Q: What does PBEsol on HSE06 geometries give for C on O's site next to a vacancy of O in alpha-Al2O3 [R-3c] (charge +1, spin 1/2, about C1 symmetry, nucleus: Al with 5 O at 1.88 to 2.02 Å and 1 C at 1.99 Å, 1.99 Å from the atom with the most spin)?
A: The ²⁷Al nuclear quadrupole coupling constant (NQCC) is -6.44 MHz and the site spin magnetisation (Voronoi-cell integration) is 0.034 electrons.

Q: What does DD-PBE0 on HSE06 geometries give for P incorporated on the N sublattice in w-aluminium nitride (charge +3, spin 1/2, about C1 symmetry, nucleus: Al with 4 N at 1.87 to 2.01 Å, 3.06 Å from the atom with the most spin) (remark: a lower, rearranged state exists)?
A: The ²⁷Al nuclear quadrupole coupling constant (NQCC) is 10.8 MHz and the site spin magnetisation (Voronoi-cell integration) is 0.007 electrons.